Calculated properties

| crystal | case | theory | remark | log10 of the net rate per site in s⁻¹, ignoring competing reactions (150 °C) | log10 of the net rate per site in s⁻¹, ignoring competing reactions (250 °C) | log10 of the net rate per site in s⁻¹, ignoring competing reactions (350 °C) |
|---|---|---|---|---|---|---|
| amorphous HfO2 film surface with an areal OH density of 6.7/nm² | reaction O-H* + Hf(NMe2)4 → O-Hf(NMe2)3* + HNMe2 (Hf(NMe2)4 = tetrakis(dimethylamido)hafnium) at a full inhibitor layer of 3-hexyne (bound by hexyne + H* → C6H11*; 2.5 per nm²), 1.19 nm² cell, gas at 10 Pa | transition-state theory on ωB97M-V//r2SCAN+rVV10 | not checked against measurements; a surface atom is drawn up, over an unknown barrier; an unconfirmed saddle; one patch of a glass that a learned potential made; the top may be a constrained point on the way into the layer; with estimated vibrations | -14.1 | -12.5 | -11.4 |